Simulation summary

Task: estimate the scalar-relativistic r2SCAN result for a pair of neutral Se and Os atoms in vacuum (putative electronic ground state).
Answer: E(HOMO) at a distance of 0.8 Å -4.60 eV, E(HOMO) at a distance of 0.9 Å -4.71 eV, E(HOMO) at a distance of 1 Å -4.60 eV, E(HOMO) at a distance of 1.1 Å -4.02 eV, E(HOMO) at a distance of 1.2 Å -4.81 eV and E(HOMO) at a distance of 1.3 Å -5.34 eV

Task: estimate the RPBE + transition-state theory with r2SCAN vibrations result for ruthenium monosilicide (RuSi) (space group #221) (0.2 at.% Ru-rich) (remark: the same calculation in r2SCAN missed its lab check on diffusion in compounds; a lower path may exist).
Answer: activation energy for net-transport (non-tracer) diffusion of whole formula units at 300 °C 3.72 eV, common logarithm of the net-transport formula-unit diffusivity (not a tracer diffusivity) in cm²/s at 100 °C -48.9, common logarithm of the net-transport formula-unit diffusivity (not a tracer diffusivity) in cm²/s at 300 °C -31.4 and common logarithm of the net-transport formula-unit diffusivity (not a tracer diffusivity) in cm²/s at 400 °C -26.6

Task: estimate the PBEsol on rescaled r2SCAN geometries (VASP) result for Ti_Si at the (111) intrinsic stacking fault in carborundum (SiC) (space group #216) (defect charge 0, its bulk site taken as zero) (remark: not checked against measurements).
Answer: relative energy of the site with local hexagonal stacking 0.3 Å from the fault midplane on the cation-face side -0.062 eV, relative energy of the site in a hexagonally stacked layer 2.2 Å from the fault centre towards the anion-terminated face 0.002 eV and E$_{site}$ at d = 2.8 Å from the fault center (cation-face side, cubic layer) -0.071 eV

Task: estimate the rev-vdW-DF2 result for MeNH2 adsorbed on bare cubic TaN(100), distorted (adsorbed as the whole molecule, 0.65 per square nanometre) (remark: the thin slab distorts; the surface is metastable, as it has a lower form).
Answer: shortest bond length between an N atom of the adsorbate and an Ta atom of the surface 2.29 Å

Task: estimate the PBE0-D3(BJ)/SMD//B3LYP-D4 result for the aqueous cleavage of the Si-N bond of SiF2-NH in the ring SiF2NH(SiH2NH)2 (a cluster model of silicon nitride) by HF with H3O⁺ (associative reaction path, 1 M etchant as a preformed complex, 3 added explicit waters) (remark: this method missed its lab check; rough, as its top isn't a saddle; ωB97M-V's Si-N barriers are far below those from measured etch rates).
Answer: largest free energy barrier at 25 °C measured from the reactants or any preceding minimum 33.0 kJ mol⁻¹ and log10 of the Eyring rate constant per bond (s⁻¹) at 25 °C and 1 M preassociated etchant 7.0

Task: estimate the B2GP-PLYP-D3(BJ)//ωB97X-D3(BJ) result for the gas-phase ion-pair formation e⁻ + AlCl2(StBu) → AlCl2⁻ + StBu⁺ (rearranged) + e⁻ (remark: not checked against measurements).
Answer: thermodynamic threshold (T = 0 K) 7.93 eV

Q: What does transition-state theory on rev-vdW-DF2//r2SCAN+rVV10 give for the reaction O-[C6H11]* + HfCp(NMe2)3 → O-Hf(C5H5)(NMe2)2* + [C6H11]NMe2 (HfCp(NMe2)3 = (cyclopentadienyl)tris(dimethylamido)hafnium) at a full inhibitor layer of 3-hexyne (bound by hexyne + H* → C6H11*; 2.5 per nm²), less one molecule per cell, on amorphous HfO$_2$ surface bearing 6.7 OH groups per nm² (at a gas pressure of 10 Pa, in a 1.19 nm² simulation cell) (remark: not checked against measurements; an unconfirmed saddle; one patch of a glass that a learned potential made; with estimated vibrations)?
A: The log10(k/s⁻¹) from the adsorbed state at 250 °C is -4.4.

Task: estimate the r2SCAN ΔSCF on r2SCAN+rVV10 geometries result for an I atom (no bond to the surface; accepting 3 H bonds from O) of reacted SiH2I2 (split into SiH2 (on O and Zr), I (on Zr) and I (with no bond to the surface)) on hydroxylated monoclinic ZrO2(-111), with 4.5 bridging OH per nm² (coverage 0.75 per nm²) (remark: not checked against measurements; other products may be lower).
Answer: ΔE$_B$(I 3d5/2) relative to Si-bonded I in SiH$_2$I$_2$ gas -3.89 eV, I 3d5/2 CLS in the initial-state approximation, relative to I bonded to Si in isolated SiH$_2$I$_2$ molecules -2.69 eV and final-state contribution to the I 3d5/2 core-level shift relative to I bonded to Si in gas-phase SiH$_2$I$_2$ -1.20 eV

Q: What does GGA-PBEsol give for interstitial C at the coincidence interface of tetragonal MoSi2(110) with N-terminated TiN(111) (one solute atom per 0.71 nm², matched at 4:9 surface cells, rotated by 0.1°, TiN strained by 0.9% and 0.6%) (remark: not checked against measurements; an idealized interface, with no sites tried inside the TiN)?
A: The segregation energy of the most favorable segregation site, with respect to an interstitial site in bulk MoSi$_2$ (negative for binding) is -3.11 eV.

Q: What does PBE0-D3(BJ)//ωB97X-D3(BJ) give for the gas-phase oxidative addition Rh(C2H4)Cp + CH3OH → RhH(C2H4)(CH3O)Cp (remark: the same calculation in ωB97M-V missed its lab check on activation energies)?
A: The enthalpic barrier at 298 K from infinitely separated reactants along the singlet reaction path is 17.9 kJ mol⁻¹.

Task: estimate the r²SCAN result for wurtzite Al0.67Sc0.33N with B on 8.33% of the cation sites (stress-free, one quasi-random Al28Sc16B4N48 cell).
Answer: basal-plane static dielectric constant at fixed strain 10.13 and static dielectric constant along c at fixed strain 16.48

Task: estimate the B2GP-PLYP-D3(BJ)//ωB97X-D3(BJ) result for the gas-phase dissociative ionization e⁻ + NEtMe → NEt + CH3⁺ + 2 e⁻ (parent molecule: ethylmethylaminyl radical) (remark: not checked against measurements).
Answer: thermodynamic threshold (T = 0 K) 12.82 eV

Task: estimate the r2SCAN (VASP) result for Fe_Ga at the (111) intrinsic stacking fault in gallium monoarsenide (GaAs) (space group #216) (q = 0).
Answer: QTAIM charge of Fe in the site adjacent to the fault plane 0.8 e, minimum Fe–As separation for the site nearest the fault plane 2.426 Å, distance of the Fe atom from its nominal position when occupying the site nearest the fault plane 0.00 Å, Bader charge on Fe in the bulk-like region far from the fault 0.8 e, d$_{min}$(Fe–As) far from the fault 2.426 Å and off-center displacement of Fe far from the fault 0.01 Å

Q: What does binary-encounter-Bethe (BEB) theory on Hartree-Fock orbitals with an ωB97M-V threshold give for gaseous SnMe3(NHMe) (name: trimethyl(methylamido)tin) (remark: not checked against measurements)?
A: The total electron-impact ionization cross section Q$_{ion}$(70 eV) is 18.2 Å², the total electron-impact ionization cross section Q$_{ion}$(100 eV) is 17.5 Å², the total electron-impact ionization cross section Q$_{ion}$(200 eV) is 13.6 Å², the total electron-impact ionization cross section Q$_{ion}$(500 eV) is 7.86 Å² and the total electron-impact ionization cross section Q$_{ion}$(1000 eV) is 4.73 Å².

Q: What does r²SCAN give for a Ga atom (bonded to 4 O; 2.34 Å from the defect) at interstitial H (charge +1; as a hydroxyl; nearest metals Ga at 2.3 Å, Ga at 2.5 Å, In at 3.2 Å, Ga at 3.4 Å and In at 3.5 Å) in a-InGaZnO$_4$ model prepared by cooling at 270 K/ps (remark: not checked against measurements; a learned potential made the glass; includes a lasting rearrangement of the glass; without the cell's charged background, about 0.2 eV higher per unit of positive charge; with the core hole its sign may differ)?
A: The ΔE$_B$(Ga 1s, initial state) with respect to the pristine-film Ga average is 0.49 eV and the initial-state Ga 1s core-level binding energy shift relative to the same atom in the defect-free structure is 0.32 eV.

Task: estimate the scalar-relativistic PBE0 result for a pair of neutral Ba and Pt atoms in vacuum (head-on impact, CM-frame energies, lowest electronic state obtained) (remark: not checked against measurements).
Answer: apsis of the collision at 300 eV 1.026 Å, apsis of the collision at 1000 eV 0.775 Å and apsis of the collision at 3000 eV 0.571 Å

Task: estimate the PBE0-D3(BJ) result for gaseous ReI6 (remark: a species has a lower, rearranged form).
Answer: shortest Re–I bond distance between the central atom and a ligand 2.580 Å, max. Re-I bond length (central atom to ligand) 2.893 Å, IAO charge on the central Re 0.66 e and atoms-in-molecules (AIM) charge of the central Re atom 1.05 e

Q: What does scalar-relativistic MP2 give for a pair of neutral Li and Si atoms in vacuum (head-on impact, CM-frame energies, lowest electronic state obtained) (remark: not checked against measurements)?
A: The apsis of the collision at 1 eV is 1.624 Å, the apsis of the collision at 3 eV is 1.480 Å, the apsis of the collision at 10 eV is 1.153 Å, the apsis of the collision at 30 eV is 0.837 Å, the apsis of the collision at 100 eV is 0.582 Å and the apsis of the collision at 300 eV is 0.3865 Å.

Q: What does ωB97X-D3(BJ) give for the product complex of the gas-phase reaction Ti(N(CH3)2)4 + Si(OH)(NH2)3 → Ti(OSi(NH2)3)(N(CH3)2)3 + HN(CH3)2 (singlet; second reactant: a molecular model of a silanol on nitride; surface modeled: silicon nitride)?
A: The S$_{rel}$ (298 K, 1 bar, separated reactants as zero) is -212.5 J/(mol K) and the overall charge on the first reactant's atoms by Hirshfeld (stockholder) partitioning is 0.15 e.

Q: What does r2SCAN + spin-orbit coupling + Boltzmann transport with a constant mean free path give for Ba$_2$Mg$_{17}$ (space group #166) (r2SCAN-relaxed structure) (remark: the same calculation in r2SCAN missed its lab check)?
A: The ordinary R$_H$ at 295 K (H ∥ a, low-field limit, negative if electron-like) is 4.42 ×10⁻¹⁰ m³/C, the low-field ordinary Hall coefficient R$_H$ at 295 K for B ∥ c is 4.88 ×10⁻¹⁰ m³/C and the ordinary ⟨R$_H$⟩ (295 K, B → 0, orientation average) is 4.57 ×10⁻¹⁰ m³/C.

Q: What does GGA-PBEsol give for Cl substitution for Si at the (114)[1$\bar{1}$0] symmetric tilt GB in C11b-type MoSi$_2$ (areal solute density 1/0.81 nm⁻²) (remark: not checked against measurements)?
A: The min E$_{seg}$ vs. substitutional solute in bulk MoSi$_2$ (E$_{seg}$ < 0: segregation favored) is -1.75 eV.

Q: What does HSE06-D3(BJ)//r2SCAN+rVV10 with a ωB97M-V cluster correction give for the etch step (*Ge)(*GeH)2GeH + H2O(g) + NH3(g) → (*Ge)(*GeH)2Ge(OH) + H2(g) + NH3(g) (H2O replacing H, with NH3 as the proton's relay) on Ge(110) surface with each topmost Ge atom bonded to one H atom (in-plane cell area of 1.36 nm²) (remark: not checked against measurements)?
A: The total adsorption energy of the two co-adsorbed reactants (negative for exothermic adsorption) is -0.56 eV, the relative energy of the separated products (separated reactants = 0) is 0.04 eV, the energy of the adsorbed products relative to the separated reactants is -0.28 eV and the total desorption energy of the two gaseous products is 0.32 eV.

Task: estimate the r2SCAN with HSE06 band edges result for a La-for-Ge substitution in zinc blende Ge$_{0.5}$Si$_{0.5}$ (remark: not converged with the cell's size; a charge may not be stable; this method missed its lab check on levels).
Answer: 0–0 transition energy for electron capture starting from charge state 0 0.62 eV, reorganisation energy λ for electron capture by a centre of charge 0 0.15 eV, avg. phonon energy (e⁻ capture at q = 0) 23 meV, classical energy barrier to non-radiative electron capture by the defect in charge state 0 0.38 eV and luminescence band width at 300 K for capture of an electron by the defect with charge 0 0.21 eV

Q: What does r2SCAN+rVV10//rev-vdW-DF2 give for the reaction RuO(MeCp)* → RuO* + (MeCp)* on Ru(0001) (remark: this method puts whole depositions too far uphill)?
A: The surface reaction energy ΔE, each adsorbate in its own cell is -0.02 eV.